Calculated properties

borophosphosilicate glass with a 3:2:14 molar ratio of boron to phosphorus to silicon (model composition Si28B6P4O75), reaction B-O + HBr → B-Br + H-O of one molecule with one B-O bond, at one 1.35 Å bond picked as typical, with the attacked B bonded to 3 O, and the leaving O to 1 B and 1 Si at an angle of 142° to the bond / PBE0-D3(BJ) on r2SCAN+rVV10 geometries (remark: the same calculation in r2SCAN+rVV10 missed its lab check on reaction energies; the glass is a bond-switching model) / reaction energy (from the free gas and the empty glass, negative if favourable) 0.80 eV